Simulation summary

[DFT-r2SCAN] C at the asymmetric 61.9° grain boundary (1 -5 5)/(-7 -1 1) (Σ17) in bcc Mo, lowest arrangement found, 2.82 solute atoms per nm² (remark: not checked against measurements): segregation energy from its most stable site in bulk Mo (negative if bound) (mean per solute atom) = -2.28 eV